{"compound": "Sc3Pt2Al", "space_group": "Immm", "system": "(100) surface, 7.1 Å film", "method": "vdW-DF3-opt1", "WF [eV]": 3.66}
{"compound": "Y₃Pd₃Ag₂(101̄1)", "space_group": "P6₃/mcm, No. 193", "system": "t_film = 4.4 Å", "method": "hybrid DFT (HSE06)", "WF [eV]": 2.90}
{"compound": "CaLaRh₄In₂(112̄0)", "space_group": "P6̄m2, No. 187", "system": "t_film = 4.5 Å", "method": "optB88-vdW", "WF [eV]": 3.63}
{"compound": "HfTa₄Si₃(100)", "space_group": "I4/mcm, No. 140", "system": "t_film = 10.0 Å", "method": "HSE12s", "WF [eV]": 4.58}
{"compound": "ordered Mg₂.₅Zn₀.₅Cu₂(110)", "space_group": "P4/mmm, No. 123", "system": "t_film = 8.8 Å", "method": "DFT (r2SCAN)", "WF [eV]": 3.90}
{"compound": "Mg₃Pd", "system": "(112̄0) surface slab, t ≈ 12 Å, outermost Mg atoms replaced with Li", "method": "rev-vdW-DF2", "WF [eV]": 3.44}
{"compound": "ZrTi₂V₂N₅(110)", "space_group": "I4/mmm, No. 139", "system": "t_film = 8.5 Å", "method": "hybrid DFT (HSE06)", "WF [eV]": 2.77}
{"compound": "Hf₅CN₄(100)", "space_group": "C2/m, No. 12", "system": "t_film = 13.9 Å", "method": "hybrid DFT (HSE06)", "WF [eV]": 3.93}
{"compound": "CaCuIn₂(010)", "space_group": "Cmcm, No. 63", "system": "t_film = 16.0 Å", "method": "DFT (PBEsol)", "WF [eV]": 3.02}
{"compound": "Pd₂Au₂AgCu₂(001)", "space_group": "C2/m, No. 12", "system": "t_film = 17.7 Å", "method": "optB88-vdW", "WF [eV]": 5.15}
{"compound": "Ta8Ru", "space_group": "I4/mmm", "system": "(110) surface, 13.8 Å film", "method": "r2SCAN+SOC", "WF [eV]": 4.88}
{"compound": "FeAl₆Ge₂(101̄0)", "space_group": "P6̄2m, No. 189", "system": "t_film = 11.7 Å", "method": "hybrid DFT (HSE06)", "WF [eV]": 3.87}
{"compound": "Ag₂In₃(100)", "space_group": "P4/mbm, No. 127", "system": "t_film = 11.2 Å", "method": "DFT (PBEsol)", "WF [eV]": 4.18}
{"compound": "Y₃MnAl₃Ge₂(101̄0)", "space_group": "P6̄2m, No. 189", "system": "t_film = 17.9 Å", "method": "optB88-vdW", "remark": "not the ground state", "WF [eV]": 2.88}
{"compound": "HgP₂(112̄0)", "space_group": "P6₃/mmc, No. 194", "system": "t_film = 8.2 Å", "method": "DFT (r2SCAN)", "WF [eV]": 4.73}
{"compound": "K₂VBr₆(111)", "space_group": "Fm3̄m, No. 225", "system": "t_film = 17.6 Å", "method": "DFT (r2SCAN)", "remark": "doubtful: the run may have ended in a false, metastable or unconverged electronic or spin state", "WF [eV]": 6.00}
{"compound": "Ti₆CoSe₂(101̄0)", "space_group": "P6̄2m, No. 189", "system": "t_film = 5.9 Å", "method": "DFT (PBEsol)", "WF [eV]": 3.80}
{"compound": "Ti6MoCo5", "space_group": "Cmmm", "system": "(010) surface, 12.5 Å film", "method": "DFT (PBEsol)", "WF [eV]": 4.35}
{"compound": "V₄W₃Mn(110)", "space_group": "P4/mmm, No. 123", "system": "t_film = 10.6 Å", "method": "DFT (r2SCAN)", "WF [eV]": 4.80}
{"compound": "SrMgAg2Ga2", "system": "(10-10) film, about 12 Å thick", "method": "DFT (PBEsol)", "WF [eV]": 4.20}
{"compound": "LaTlI", "system": "Sr_{La} defect in a sheet, site fraction 1/8", "method": "PBEsol+D3", "remark": "doubtful", "WF [eV]": 4.16}
{"compound": "MgAgBi(110)", "space_group": "F4̄3m, No. 216", "system": "t_film = 21.1 Å", "method": "MVS", "WF [eV]": 4.13}
{"compound": "Rb₃O₄F(100)", "space_group": "I4/mmm, No. 139", "system": "t_film = 8.1 Å", "method": "DFT (r2SCAN)", "WF [eV]": 3.73}
{"compound": "Sc₂Zr₃Zn₂(112̄0)", "space_group": "R3m, No. 160", "system": "t_film = 7.2 Å", "method": "r2SCAN+SOC", "WF [eV]": 3.85}
{"compound": "Cu2In2Sb", "space_group": "C2/m", "system": "(100) surface, 17.2 Å film", "method": "hybrid DFT (HSE06)", "WF [eV]": 4.03}
{"compound": "HgGeSe", "space_group": "P21/m", "system": "(100) surface, 11.8 Å film", "method": "HISS+SOC", "WF [eV]": 4.13}
{"compound": "tetragonal MoB(100)", "system": "t_film = 6.2 Å", "method": "DFT (r2SCAN)", "WF [eV]": 4.33}
{"compound": "Rb2Pt3S4", "space_group": "Fmmm", "system": "(110) surface, 8.3 Å film", "method": "DFT (r2SCAN)", "WF [eV]": 4.35}
{"compound": "ZrAu(101)", "space_group": "P4/nmm, No. 129", "system": "t_film = 12.2 Å", "method": "DFT (PBEsol)", "WF [eV]": 4.56}
{"compound": "Sr₃Al₂Ge₄(110)", "space_group": "C2/m, No. 12", "system": "t_film = 15.8 Å", "method": "hybrid DFT (HSE06)", "remark": "doubtful: the differences between the cells may be largely numerical noise or rounding", "WF [eV]": 3.00}
{"compound": "Nb₅Ga₃(101)", "space_group": "I4/mcm, No. 140", "system": "t_film = 6.8 Å", "method": "hybrid DFT (HSE06)", "WF [eV]": 3.83}
{"compound": "RhCu3", "space_group": "I4/mmm", "system": "(100) surface, 7.3 Å film", "method": "hybrid DFT (HSE06)", "remark": "doubtful", "WF [eV]": 4.54}